Calculated properties

tetragonal CrMoW2 (P4/mmm)
functional: r2SCAN meta-GGA
plasma frequency: 5.67 eV
root-mean-square Fermi velocity: 6.15 ×10⁵ m/s
product of resistivity and mean free path: 10.1 ×10⁻¹⁶ Ω m²
lowest free-carrier plasma energy: 5.66 eV
largest principal value of ω_p: 5.68 eV
product of resistivity and electron mean free path along the most favourable axis: 10.0 ×10⁻¹⁶ Ω m²

triclinic C36H28N2NiO2 (P-1)
functional: r2SCAN+rVV10
ΔE_f: -0.06 eV per atom

orthorhombic AlIr3Sc2 (Cmmm)
functional: r2SCAN meta-GGA
optical reflectivity R at 450 nm: 42 %
optical reflectivity R at 550 nm: 50 %
optical reflectivity R at 633 nm: 55 %
optical reflectivity R at 650 nm: 56 %

hexagonal Au3Pt2La (P6/mmm)
functional: r2SCAN meta-GGA
L* value: 81
CIE a*: -1
colour coordinate b*: 3
chroma in the CIE L*a*b* colour space: 3